Computed values

Formula, Space group, System, Functional, Result
arsenic(III) sulfide, -, two-dimensional crystal, DFT (PBEsol), E_vac − E_VBM 6.02 eV
rhombohedral bismuth, -, "Pb at a substitutional site, 12.5% Pb doping", DFT (PBE), unit-cell parameter a 4.507 Å; unit cell dimension c 12.11 Å; ⟨d⟩ from the doped site to its 3 NNs 3.273 Å; volume change per atom -2.885 %
LaRhGe₃, "I4mm, No. 107", -, DFT (r2SCAN), density of electronic states g(E) within roughly 0.2 eV on either side of the Fermi level 0.320 states/eV per atom
Fe₃NiP₂, "Pmn2₁, No. 31", "(100) face, 3.5 Å thick film", DFT (PBEsol), average nearest-neighbor distance ⟨dNN⟩ 2.232 Å; height difference between the highest and lowest nuclei in the film 2.222 Å; shortest interatomic contact 2.186 Å